With DFT (PBEsol), we obtain for SnCu2Ag in F-43m a volume per atom of 15.5 Å³/atom.

Calculations on Pd4Co2Fe in R-3m with PET-OMat-S (machine-learned potential) yield a polycrystalline shear modulus in the Voigt-Reuss-Hill approximation of 68.23 GPa, a Young's modulus E in the Hill approximation of 179.6 GPa, an elastic stiffness coefficient c11 of 267.1 GPa, an elastic stiffness coefficient c12 of 122.8 GPa, an elastic stiffness coefficient c13 of 95.03 GPa and an elastic stiffness coefficient c33 of 301.6 GPa.